Calculated properties

We ran HISS on SnGeO4 (P-421m, No. 113) and found that its calculated lowest direct band-gap energy E_dir is 4.589 eV.
We ran DD-RSH-CAM on orthorhombic SiS2 (Ibam) (+1.5% uniaxial strain along [100]) and found that its calculated lowest direct band-gap energy E_dir is 5.668 eV.
When Ba2ScBiO6 (R-3, No. 148) (-2% biaxial strain in the (0001) plane) is calculated with r²SCAN, the calculated lowest direct band-gap energy E_dir is 2.540 eV.
We ran SCAN0 on AgInGa4S4Se4 (P-42m, No. 111) (+0.75% shear strain between [110] and [001]) and found that its calculated lowest direct band-gap energy E_dir is 2.499 eV.